Calculated properties

RPA on RPBE's orbitals, for r²SCAN's lowest face run on Al3Pd2Ca [P6/mmm, hexagonal] finished: γ_RPA = 1.33 J m-2
RPA on RPBE's orbitals, for r²SCAN+rVV10's lowest face run on GaZn2Nb [P4/mmm, tetragonal] finished: γ_RPA = 1.89 J m-2
RPA on RPBE's orbitals, for r²SCAN+rVV10's lowest face run on Ruddlesden-Popper TiSr2O4 [I4/mmm, tetragonal] finished: γ_RPA = 0.79 J m-2
RPA on RPBE's orbitals, for r²SCAN's lowest face run on Au2Pd3Sc [Cmmm, orthorhombic] finished: γ_RPA = 1.48 J m-2
RPA on RPBE's orbitals, for r²SCAN+rVV10's lowest face run on antiperovskite AlY3C finished: γ_RPA = 1.34 J m-2
RPA on RPBE's orbitals, for r²SCAN's lowest face run on B2 BePd [Pm-3m, cubic] finished: γ_RPA = 2.08 J m-2
RPA on RPBE's orbitals, for r²SCAN's lowest face run on SnScH [P-6m2, hexagonal] finished: γ_RPA = 0.97 J m-2
RPA on RPBE's orbitals, for r²SCAN+rVV10's lowest face run on AuLi2Ge [F-43m, cubic] finished: γ_RPA = 0.72 J m-2
RPA on RPBE's orbitals, for r²SCAN's lowest face run on WTaB2 [Amm2, orthorhombic] finished: γ_RPA = 3.07 J m-2
RPA on RPBE's orbitals, for r²SCAN's lowest face run on Be2GeSiN4 [I-4, tetragonal] finished: γ_RPA = 2.63 J m-2
RPA on RPBE's orbitals, for r²SCAN's lowest face run on HfOsSb [F-43m] finished: γ_RPA = 1.60 J m-2
RPA on RPBE's orbitals, for r²SCAN's lowest face run on AlCu4Sc [Cmmm, orthorhombic] finished: γ_RPA = 1.74 J m-2
RPA on RPBE's orbitals, for r²SCAN's lowest face run on AlBe4Cu [F-43m, cubic] finished: γ_RPA = 1.63 J m-2
RPA on RPBE's orbitals, for r²SCAN's lowest face run on Pt2Ge [I4/mmm] finished: γ_RPA = 1.44 J m-2
RPA on RPBE's orbitals, for r²SCAN's lowest face run on B19 IrW finished: γ_RPA = 3.17 J m-2
RPA on RPBE's orbitals, for r²SCAN's lowest face run on anti-CdI2-type W2C finished: γ_RPA = 2.21 J m-2
RPA on RPBE's orbitals, for r²SCAN's lowest face run on In2Ba3O6 [I4/mmm, tetragonal] finished: γ_RPA = 0.75 J m-2
RPA on RPBE's orbitals, for r²SCAN+rVV10's lowest face run on TlHo3C [Pm-3m, cubic] finished: γ_RPA = 1.41 J m-2
RPA on RPBE's orbitals, for r²SCAN's lowest face run on SnAuY2 [Amm2, orthorhombic] finished: γ_RPA = 1.06 J m-2
RPA on RPBE's orbitals, for r²SCAN+rVV10's lowest face run on YRbO2 [R-3m, rhombohedral] finished: γ_RPA = 0.68 J m-2
RPA on RPBE's orbitals, for r²SCAN's lowest face run on cubic perovskite NbBaO3 [Pm-3m, cubic] finished: γ_RPA = 1.38 J m-2
RPA on RPBE's orbitals, for r²SCAN's lowest face run on rock salt TaC finished: γ_RPA = 2.06 J m-2
RPA on RPBE's orbitals, for optB86b-vdW's lowest face run on zinc-blende GaAs [F-43m] finished: γ_RPA = 0.91 J m-2
RPA on RPBE's orbitals, for r²SCAN's lowest face run on ScHf3N [Pm-3m] finished: γ_RPA = 1.83 J m-2